Calculated properties

| formula | symmetry | case | theory | remark | result |
|---|---|---|---|---|---|
| single Sb atom on freestanding 1H-MoS2 monolayer with one S vacancy in the top S layer | - | - | rev-vdW-DF2 on r²SCAN+rVV10 geometries | the same calculation in r2SCAN+rVV10 missed its lab check | binding energy (at its deepest site, against the free atom, positive if bound) 3.35 eV; energy relative to the free atom (at the transition state for passing through) 4.26 eV; energy relative to an adatom on the pristine sheet (at its deepest site) -2.85 eV; energy relative to an adatom on the pristine sheet (at the transition state for passing through) 4.76 eV |
| Cu | Fm-3m, no. 225 | interstitial-interstitial H–O complex, supercell of 108 sites, pair distance 3.60 Å, 1 shared host neighbour, H with 6 and O with 6 neighbouring Cu | RPBE on rescaled r²SCAN geometries | not checked against measurements | binding energy (positive if they attract) -0.044 eV |
| one Cr atom on an ideal, vacancy-free GaSe ML membrane (freestanding) | - | - | RPBE on r²SCAN+rVV10 geometries | the same calculation in r2SCAN+rVV10 missed its lab check | binding energy (at its deepest site, against the free atom, positive if bound) 0.99 eV; energy relative to the free atom (at the transition state for passing through) 0.06 eV |
| isolated Ni atom on suspended defect-free graphene, strained 6% biaxially in tension | - | - | HSE06+rVV10 on r²SCAN+rVV10 geometries | the same calculation in r2SCAN+rVV10 missed its lab check | binding energy (at its deepest site, against the free atom, positive if bound) 1.23 eV; energy relative to the free atom (at the transition state for passing through) 1.82 eV |
| single Ru atom on freestanding 1H-MoTe2 monolayer with one Te vacancy in the top Te layer | - | - | HSE06+rVV10 on r²SCAN+rVV10 geometries | the same calculation in r2SCAN+rVV10 missed its lab check | binding energy (at its deepest site, against the free atom, positive if bound) 5.22 eV; energy relative to the free atom (at the transition state for passing through) -2.07 eV; energy relative to an adatom on the pristine sheet (at its deepest site) -2.76 eV; energy relative to an adatom on the pristine sheet (at the transition state for passing through) 0.39 eV |
| one antimony atom on free-standing graphene with a six-atom hole (one ring) whose 6 rim atoms are replaced by nitrogen | - | - | HSE06+rVV10 on r²SCAN+rVV10 geometries | the same calculation in r2SCAN+rVV10 missed its lab check | binding energy (at its deepest site, against the free atom, positive if bound) 3.62 eV; energy relative to an adatom on the pristine sheet (at its deepest site) -3.43 eV |
| NiSi | Pnma, no. 62 | Al–O complex, with Al substituting for Si and O sitting off-center in the Ni vacancy,, MnP-type, supercell with 96 lattice sites | RPBE on rescaled r²SCAN geometries | not checked against measurements; may include binding to the vacancy beside O | binding energy (of the most stable configuration found, positive if they attract) 0.600 eV |
| one Y atom on defect-free freestanding single-layer 1T-HfSe2 | - | - | HSE06+rVV10 on r²SCAN+rVV10 geometries | the same calculation in r2SCAN+rVV10 missed its lab check; may not be converged | binding energy (at its deepest site, against the free atom, positive if bound) 4.14 eV; energy relative to the free atom (at the transition state for passing through) -1.40 eV |
| lone nickel atom on a free-standing one-layer 1H-TaS2 membrane with one vacant S column (two S atoms missing) | - | - | rev-vdW-DF2 | the same calculation in r2SCAN+rVV10 missed its lab check | binding energy (at its deepest site, against the free atom, positive if bound) 5.07 eV; energy relative to the free atom (at the transition state for passing through) -4.22 eV; energy relative to bulk Ni (at its deepest site) -0.19 eV; energy relative to bulk Ni (at the transition state for passing through) 0.66 eV; energy relative to an adatom on the pristine sheet (at its deepest site) -0.76 eV; energy relative to an adatom on the pristine sheet (at the transition state for passing through) 0.08 eV |
| one Bi atom on substrate-free monolayer 1H-WSe2 with a W-centred vacancy including three of its first-shell Se atoms (cut from the top face) | - | - | RPBE on r²SCAN+rVV10 geometries | the same calculation in r2SCAN+rVV10 missed its lab check | binding energy (at its deepest site, against the free atom, positive if bound) 1.60 eV; energy relative to the free atom (at the transition state for passing through) -0.36 eV; energy relative to an adatom on the pristine sheet (at its deepest site) -1.66 eV; energy relative to an adatom on the pristine sheet (at the transition state for passing through) -0.42 eV |
| single Mn adatom on free-standing monolayer h-BN with an H-terminated six-atom ring vacancy (6 rim atoms, one H each) | - | - | HSE06+rVV10 on r²SCAN+rVV10 geometries | the same calculation in r2SCAN+rVV10 missed its lab check | binding energy (at its deepest site, against the free atom, positive if bound) 0.19 eV; energy relative to the free atom (at the transition state for passing through) 1.68 eV; energy relative to an adatom on the pristine sheet (at its deepest site) -0.01 eV; energy relative to an adatom on the pristine sheet (at the transition state for passing through) 1.86 eV |
| Cr adatom on free-standing tetravacancy graphene (missing one C and its 3 nearest neighbours) | - | - | RPBE on r²SCAN+rVV10 geometries | the same calculation in r2SCAN+rVV10 missed its lab check | binding energy (at its deepest site, against the free atom, positive if bound) 2.15 eV; energy relative to an adatom on the pristine sheet (at its deepest site) -2.19 eV |
| Al | Fm-3m | Ru-N pair (Ru on Al's site and interstitial N), 108-site supercell, 2.13 Å apart, sharing no host neighbours, N beside 3 Al | DFT-r2SCAN | not checked against measurements | binding energy (positive if they attract) -0.873 eV |
| one V atom on free-standing monolayer 1H-WSe2 with two Se vacancies, one in each face and as close as they can be | - | - | r²SCAN+rVV10 | this method missed its lab check | binding energy (at its deepest site, against the free atom, positive if bound) 3.46 eV; energy relative to the free atom (at the transition state for passing through) -1.48 eV; energy relative to bulk V (at its deepest site) 1.45 eV; energy relative to bulk V (at the transition state for passing through) 3.43 eV; energy relative to an adatom on the pristine sheet (at its deepest site) -1.92 eV; energy relative to an adatom on the pristine sheet (at the transition state for passing through) 0.06 eV |
| Ru | P63/mmc, no. 194 | O_i–O_i defect pair, 96-site cell, pair separation 3.10 Å, no common host neighbours, 4 Ru neighbours per O | RPBE on rescaled r²SCAN geometries | not checked against measurements; the interaction reaches far, so further shells and periodic images may matter | binding energy (positive if they attract) 0.424 eV |
| single In atom on freestanding 1T-PtSe2 monolayer with one Se vacancy in the top Se layer | - | - | r²SCAN+rVV10 | this method missed its lab check; may not be converged | binding energy (at its deepest site, against the free atom, positive if bound) 3.10 eV; energy relative to bulk In (at its deepest site) -0.46 eV; energy relative to an adatom on the pristine sheet (at its deepest site) -1.37 eV |
| single Rh atom on freestanding 1H-MoSe2 monolayer with one Se vacancy in the top Se layer | - | - | rev-vdW-DF2 on r²SCAN+rVV10 geometries | the same calculation in r2SCAN+rVV10 missed its lab check | binding energy (at its deepest site, against the free atom, positive if bound) 5.06 eV; energy relative to the free atom (at the transition state for passing through) -1.92 eV; energy relative to an adatom on the pristine sheet (at its deepest site) -2.06 eV; energy relative to an adatom on the pristine sheet (at the transition state for passing through) 1.08 eV |
| single Pd atom on freestanding 1T-HfS2 monolayer with one S vacancy in the top S layer | - | - | rev-vdW-DF2 on r²SCAN+rVV10 geometries | the same calculation in r2SCAN+rVV10 missed its lab check | binding energy (at its deepest site, against the free atom, positive if bound) 4.79 eV; energy relative to the free atom (at the transition state for passing through) -2.34 eV; energy relative to an adatom on the pristine sheet (at its deepest site) -1.38 eV; energy relative to an adatom on the pristine sheet (at the transition state for passing through) 1.07 eV |
| W adatom on free-standing tetravacancy graphene (missing one C and its 3 nearest neighbours) | - | - | r²SCAN+rVV10 | this method missed its lab check | binding energy (at its deepest site, against the free atom, positive if bound) 6.61 eV; energy relative to bulk W (at its deepest site) 1.75 eV; energy relative to an adatom on the pristine sheet (at its deepest site) -6.02 eV |
| Ag single atom on free-standing 1L h-BN with a four-atom vacancy cluster (one N plus three neighbours) terminated by 6 H, one per rim atom | - | - | HSE06+rVV10 on r²SCAN+rVV10 geometries | the same calculation in r2SCAN+rVV10 missed its lab check | binding energy (at its deepest site, against the free atom, positive if bound) 0.23 eV; energy relative to the free atom (at the transition state for passing through) 1.08 eV; energy relative to an adatom on the pristine sheet (at its deepest site) -0.05 eV; energy relative to an adatom on the pristine sheet (at the transition state for passing through) 1.26 eV |
| single Sn atom on freestanding 1T-TiS2 monolayer with one S vacancy in the top S layer | - | - | r²SCAN+rVV10 | this method missed its lab check | binding energy (at its deepest site, against the free atom, positive if bound) 3.21 eV; energy relative to the free atom (at the transition state for passing through) 0.08 eV; energy relative to bulk Sn (at its deepest site) 0.18 eV; energy relative to bulk Sn (at the transition state for passing through) 3.47 eV; energy relative to an adatom on the pristine sheet (at its deepest site) 0.24 eV; energy relative to an adatom on the pristine sheet (at the transition state for passing through) 3.52 eV |
| one Sn atom on a free-standing 1H-MoS2 sheet with an isolated Mo vacancy | - | - | r²SCAN+rVV10 | this method missed its lab check | binding energy (at its deepest site, against the free atom, positive if bound) 5.73 eV; energy relative to the free atom (at the transition state for passing through) -3.68 eV; energy relative to bulk Sn (at its deepest site) -2.34 eV; energy relative to bulk Sn (at the transition state for passing through) -0.29 eV; energy relative to an adatom on the pristine sheet (at its deepest site) -4.54 eV; energy relative to an adatom on the pristine sheet (at the transition state for passing through) -2.50 eV |
| single Sn atom on free-standing ML 1H-MoSe2 with a pair of nearest-neighbour vacant Se columns | - | - | HSE06+rVV10 on r²SCAN+rVV10 geometries | the same calculation in r2SCAN+rVV10 missed its lab check | binding energy (at its deepest site, against the free atom, positive if bound) 3.98 eV; energy relative to the free atom (at the transition state for passing through) -2.66 eV; energy relative to an adatom on the pristine sheet (at its deepest site) -2.87 eV; energy relative to an adatom on the pristine sheet (at the transition state for passing through) -1.55 eV |
| pristine monolayer hexagonal BN (h-BN), free-standing, with a single copper atom on it | - | - | r²SCAN+rVV10 | this method missed its lab check | binding energy (at its deepest site, against the free atom, positive if bound) 0.58 eV; energy relative to the free atom (at the transition state for passing through) 5.89 eV; energy relative to bulk Cu (at its deepest site) 3.56 eV; energy relative to bulk Cu (at the transition state for passing through) 10.02 eV |